HSE run on low quartz (silica), As-H pair (As_Si–H_i), charge state -1, total spin 1/2, approximate point group C1 (remark: this charge is never the stable one) finished: sum of As atomic spin populations = 0.68 electrons, sum of H atomic spin populations = 0.02 electrons, sum of O atomic spin populations = 0.29 electrons, sum of Si atomic spin populations = 0.02 electrons
DD-PBE0 on HSE06 geometries run on zinc-blende GaAs (space group F-43m), vacancy of As, charge +2, spin 1/2, about C3v symmetry (remark: this charge is never the stable one) finished: sum of As atomic spin populations = 0.23 electrons, sum of Ga atomic spin populations = 0.77 electrons
HSE run on zinc oxide (ZnO), As-on-O substitution (AsO), Q = 0, S = 1/2, point group ~Cs finished: sum of As atomic spin populations = 0.53 electrons, sum of O atomic spin populations = 0.26 electrons, sum of Zn atomic spin populations = 0.21 electrons
PBEsol on HSE06 geometries run on 4H-silicon carbide, As-vacancy pair (AsSi–VC), 4H, charge state 0, S = 1/2, hexagonal Si and quasi-cubic C sites, approximately Cs symmetry finished: sum of As atomic spin populations = 0.04 electrons, sum of C atomic spin populations = 0.32 electrons, sum of Si atomic spin populations = 0.65 electrons
PBEsol on HSE06 geometries run on beta-silicon nitride (space group #176), As-on-N substitution (AsN), net charge +1, electron spin 1/2, host N site with 3 bonds to Si averaging 1.73 Å, symmetry close to C_3h (remark: this charge is never the stable one) finished: sum of As atomic spin populations = 0.55 electrons, sum of N atomic spin populations = 0.38 electrons, sum of Si atomic spin populations = 0.07 electrons
HSE run on diamond cubic Si (space group Fd-3m), As on Si's site next to interstitial F, charge +1, spin 1/2, about Cs symmetry (remark: this charge is never the stable one; probably depends on the cell's size) finished: sum of As atomic spin populations = 0.05 electrons, sum of F atomic spin populations = 0.02 electrons, sum of Si atomic spin populations = 0.93 electrons